Simulation summary

α-quartz SiO₂(0001) with a geminal silanol density of 9.7 × 10^14 OH/cm², etch step (*O)SiF3 + CF2(g) → SiF3-CF2-*O (CF2 inserting into the Si-O back bond; once the site has reacted with 1 HF), A = 1.44 nm² per surface cell
functional: HSE06-D3(BJ)//r2SCAN+rVV10
remark: r2SCAN+rVV10 missed its lab check on barriers; a higher saddle may lie on the way
forward activation barrier starting from the adsorbed reactant: 1.47 eV
E_TS relative to the separated reactants: 1.11 eV
activation energy of the reverse reaction: 1.69 eV

otherwise clean GaN(10-10), with one Al atom in the nearest like top site that isn't bonded to the site, reaction CH3* + H* → CH4(g) (recombinative desorption) at two bonded surface atoms (Ga-CH3 and N-H), lateral cell area of 1.32 nm²
functional: transition-state theory on r2SCAN+rVV10
remark: this method missed its lab check on barriers
log10(k/s⁻¹) at 700 °C: 1.4
log10(k/s⁻¹) at 900 °C: 3.4
log10(k/s⁻¹) at 1100 °C: 4.9

surface obtained by adding 4.6 Br atoms per nm² to bare Cu(111), recoil ejection of Br from the surface, outward normal impulse on the bromine atom, bound to the surface via 3 copper neighbors and recessed 0.01 Å from the highest atom, recoil energy 3.613 eV, one trajectory in a 0.66 nm² cell at 0 K
functional: r2SCAN molecular dynamics
outward z-displacement of Br at time 17.54 fs: 0.50 angstrom
outward z-displacement of Br at time 38.74 fs: 1.04 angstrom
outward z-displacement of Br at time 64.41 fs: 1.57 angstrom
outward z-displacement of Br at time 90.59 fs: 2.01 angstrom
outward z-displacement of Br at time 126.33 fs: 2.50 angstrom

reaction Sc(Me-amd)3* + H* → Sc(Me-amd)2* + HMe-amd* on Al/Sc-terminated Al3Sc(111), HMe-amd: N,N'-dimethylacetamidine, Me-amd: N,N'-dimethylacetamidinate
functional: rev-vdW-DF2
remark: this method puts whole depositions too far uphill
energy change of the surface reaction, each species adsorbed on its own: 0.20 eV

zincblende indium antimonide, nickel substitutional on indium
functional: r2SCAN+rVV10
number of unpaired electrons in the 0 charge state: 1
number of unpaired electrons in the -1 charge state: 2
Ni site-projected magnetic moment inside the PAW augmentation sphere, defect charge 0: 0.72 μB
Ni site-projected magnetic moment inside the PAW augmentation sphere, defect charge -1: 0.94 μB

initially bare C-type (bixbyite) In₂O₃(111) after HBr adsorption to a surface coverage of 10.1 per square nanometer, A = 1.78 nm² per surface cell
functional: r2SCAN+rVV10
remark: a rebuilt layer, which a real surface needn't reach
E_VBM − E_vac for the upper half of the slab: -7.39 eV
conduction band minimum of the slab's upper half relative to vacuum: -5.09 eV

Zn-Ti co-doped h-BN-like AlN (25% Zn, 25% Ti of cation sites), constrained to be planar, unstressed, disorder represented by a single Al₂₄Zn₁₂Ti₁₂N₄₈ quasirandom cell
functional: DFT (r2SCAN)
remark: not checked against measurements
a-axis lattice constant: 3.376 angstrom
unit-cell parameter c: 4.286 angstrom

the reaction cyclo[C(CHCH3)CHCHCHCH]* + O* → cyclo[C(CHCH2)CHCHCHCH]* + OH* on Mo(110)
functional: harmonic transition-state theory on rev-vdW-DF2
remark: this method missed its lab check on barriers
log10 k_fwd (s⁻¹ per site, unit coverages) at 200 °C: 2.3
log10 k_fwd (s⁻¹ per site, unit coverages) at 300 °C: 4.1
log10 k_fwd (s⁻¹ per site, unit coverages) at 400 °C: 5.4
base-10 logarithm of the per-site reverse rate constant in s⁻¹ at 300 °C and unit coverages: 7.3

Al (aluminum) (Fm3̄m, no. 225), brittle cleavage along a (111) sheet of Li solutes occupying Al lattice sites, 3.63 Li atoms/nm² (1 per 4 primitive surface cells), charge-neutral supercell, cleaved between atomic layers 2.30 Å apart
functional: DFT (r2SCAN)
remark: not checked against measurements
relaxed W_sep (total for the two surfaces): 1.739 J/m^2

Ge (germanium) (Fd3̄m, no. 227), (111) ISF, short supercell
functional: HSE06 on r2SCAN geometries
remark: the same calculation in r2SCAN missed its lab check on alloys
planar fault energy: 68.5 mJ/m²

gas-phase reaction TiH(NMe2)3 → TiH(NMe2)2 + NMe2
functional: a collision-limit estimate on ωB97M(2)//PBE0-D3(BJ)
remark: not checked against measurements
upper bound on log10(k∞/s⁻¹) at 200 °C: -19.0
upper bound on log10(k∞/s⁻¹) at 300 °C: -12.2
upper bound on log10(k∞/s⁻¹) at 400 °C: -7.4

CF₃CHO* dissociation to CF₃CO* + H* at the (211) surface of iridium
functional: harmonic transition-state theory on r2SCAN+rVV10//rev-vdW-DF2
remark: the same calculation in rev-vdW-DF2 missed its lab check on barriers
log10 k_f(200 °C) in s⁻¹: 12.0
log10 k_f(300 °C) in s⁻¹: 12.2
log10 k_f(400 °C) in s⁻¹: 12.3
base-10 logarithm of the per-site reverse rate constant in s⁻¹ at 300 °C and unit coverages: 5.4
log10 of the reaction probability per gas-surface collision at 300 °C: 0.0

H₂ on Cp-precovered Rh(111) (1.3 Cp/nm²), lateral cell area: 1.57 nm²
functional: rev-vdW-DF2
remark: this method missed its lab check on clean surfaces; it may split as it lands; the clean surface's cell may differ in width
coverage-induced change in adsorption energy from the clean surface (positive if weaker): 0.06 eV

alpha-aluminum oxide (R3̄c, no. 167), V_{O}-mediated C_{O} diffusion, path: the lowest for long-range travel, charge 0
functional: DFT (r2SCAN)
remark: a rival form or path lies close; not checked against measurements
migration energy E_m at ΔV/V_0 = -1.5% (hydrostatic): 3.051 eV
migration energy E_m at ΔV/V_0 = +1.5% (hydrostatic): 2.857 eV
migration energy at -2% biaxial strain in the (001) plane: 3.793 eV
migration energy at +2% biaxial strain in the (001) plane: 2.221 eV
migration energy at -1% strain under uniaxial stress along [100], most favorable orientation: 3.028 eV
migration energy at +1% strain under uniaxial stress along [100], most favorable orientation: 2.800 eV

adsorbed XeF₂ on the Si₀.₅Ge₀.₅(100)-2×1 surface with singly Cl-terminated dimers (one Cl per dimer atom), intact molecule, surface coverage 0.82 nm^-2
functional: HSE06-D3//r2SCAN+rVV10
remark: not checked against measurements; one random arrangement of the alloy; at best metastable, as a reacted form is lower in r2SCAN+rVV10
energy of adsorption, negative when adsorption is favorable: -0.36 eV

pair of neutral O and Ta atoms in vacuum, spin treatment: unrestricted, state: lowest found
functional: scalar-relativistic r2SCAN
expectation value of the S² operator with the atoms 1.1 Å apart: 1.43
expectation value of the S² operator with the atoms 1.2 Å apart: 1.28
expectation value of the S² operator with the atoms 1.3 Å apart: 1.21
expectation value of the S² operator with the atoms 1.4 Å apart: 1.20
expectation value of the S² operator with the atoms 1.5 Å apart: 1.22

gas-phase dissociation GeMe3(NSi2H6)⁺ → GeMe3 + NSi2H6⁺ (rearranged)
functional: ωB97M-V//ωB97X-D3(BJ)
remark: not checked against measurements
dissociation energy at 0 K: 1.46 eV

gas-phase reaction NI → N + I
functional: a collision-limit estimate on PBE0-D3(BJ)
remark: not checked against measurements
upper bound on log10(k∞/s⁻¹) at 200 °C: -4.9
upper bound on log10(k∞/s⁻¹) at 300 °C: -1.5
upper bound on log10(k∞/s⁻¹) at 400 °C: 0.9

aqueous conversion of [Ta(C2H4NO2)(OH)4] (distorted octahedral, singlet, ligand bound by 1 O on N and 1 carbonyl O, protonated at amide N) to [TaO(C2H4NO2)(OH)2(H2O)] (octahedral, singlet, ligand bound by 1 O on N and 1 carbonyl O, protonated at amide N), balanced by liquid water; ligand, in any protonation state: acetohydroxamate
functional: LC-ωPBE-D3(BJ)/SMD//B3LYP-D4 with no outer waters
remark: not checked against measurements
change in standard Gibbs free energy at 25 °C: 6.3 kJ/mol

F dopant at the O site of amorphous In-Ga-O with cation ratio In:Ga = 3:1, charge -1, as a fluoride ion, with two electrons trapped near it, with F bonded to In at 2.24 Å, In at 2.31 Å, In at 2.31 Å, In at 2.40 Å
functional: DFT (r2SCAN)
remark: a learned potential made the glass; in a larger cell the conduction band may take its electrons
highest harmonic vibrational frequency of the defect atoms (host fixed): 318 cm⁻¹
Bader charge on that F atom: -0.82 e

amorphous In-Ga-Zn-O (In:Ga:Zn = 2:1:3), In atom (bonded to 5 O; 3.68 Å from the defect) at an O vacancy (charge +2; the missing O was bonded to 2 In and 1 Zn; nearest metals Zn at 2.1 Å, In at 2.2 Å, In at 2.3 Å, In at 3.3 Å and Zn at 3.5 Å)
functional: DFT (r2SCAN)
remark: not checked against measurements; a learned potential made the glass; without the cell's charged background, about 0.2 eV higher per unit of positive charge; with the core hole its sign may differ
initial-state In 1s binding energy relative to the average for indium in the defect-free film: -0.01 eV
In 1s BE shift (initial state only, same atom, defective minus pristine): 0.13 eV

amorphous Si₂₈B₆P₄O₇₅ (BPSG, 3 B : 2 P : 14 Si), reaction P-O + H2O → P-OH + H-O of one molecule with one P-O bond, at a representative 1.56 Å P–O bond, attacked P coordinated by 4 O, leaving O by 1 P and 1 Si, P–O–Si angle 151°
functional: PBE0-D3(BJ) on r2SCAN+rVV10 geometries
remark: the glass is a bond-switching model; the highest of 2 saddles; the H passes by way of another atom; a higher saddle may lie on the way
calculated E_g (Γ point, TS): 6.95 eV

the gas-phase dissociative ionization e⁻ + CaI → Ca⁺ + I + 2 e⁻
functional: B2GP-PLYP-D3(BJ)//ωB97X-D3(BJ)
remark: not checked against measurements
thermochemical threshold at 0 K: 8.87 eV

amorphous InGaZnO₄ quenched at 270 K/ps, H atom (neighbours In at 1.85 Å (which has 5 O), In at 1.93 Å (5 O); nearest O at 2.48 and 2.60 Å) at interstitial H (charge -1; as H on metal; nearest metals In at 1.8 Å, In at 1.9 Å, In at 2.6 Å, Zn at 3.2 Å and In at 3.6 Å)
functional: LAK on r2SCAN geometries
remark: such values missed their lab check, which had only other elements; a learned potential made the glass; usually not the lowest form at this charge
²H QCC (C_Q): 0.057 MHz
quadrupolar asymmetry: 0.40